DFT results

Hf3VC4 (I4/mmm) / r2SCAN / ΔH_f: -0.89 eV/atom
WTiRuNi (Pmmm) / PET-OMat-S (machine-learned potential) / ΔH_f: -0.16 eV/atom